Computed values

1. hexagonal Ta<sub>4</sub>Sn<sub>2</sub>GeC<sub>2</sub> [P-6m2]: r²SCAN incompressibility 161 GPa
2. trigonal HfCu<sub>2</sub>As<sub>2</sub>(01-11) surface [P-3m1], slab: large: RPBE *NH<sub>3</sub> adsorption energy ΔE from RPBE -0.77 eV
3. monoclinic SrLaN<sub>3</sub> [C2/m]: r²SCAN volumetric mass density 5.24 g/cm^3, energy of cohesion 4.87 eV atom⁻¹, density of states at the Fermi energy 0.219 per eV per atom
4. rhombohedral Cu<sub>4</sub>Hf<sub>3</sub>O<sub>8</sub> [R-3m]: r²SCAN volumetric mass density 7.30 g/cm^3, E<sub>hull</sub> (compound itself excluded from the hull) 194 meV atom⁻¹, energy of cohesion 6.12 eV atom⁻¹
5. monoclinic Ba<sub>2</sub>Si<sub>3</sub>O<sub>8</sub> [P2<sub>1</sub>/c]: r²SCAN volumetric mass density 3.87 g/cm^3, energy of cohesion 6.27 eV atom⁻¹ [observed: density = 3.93 g/cm³]
6. monoclinic BaLaH<sub>3</sub>O [P2<sub>1</sub>/m]: r2SCAN+rVV10 incompressibility 49 GPa
7. Al4TiO8 [C2/m]: the study of doping limits (r2SCAN, against HSE06's band edges) n-type doping limit below the CBM 0.05 eV, p-type pinning energy relative to the VBM 2.01 eV
8. monoclinic BaMo<sub>3</sub>(OH)S<sub>3</sub> [P2<sub>1</sub>/m]: r²SCAN formation enthalpy -1.3 eV atom⁻¹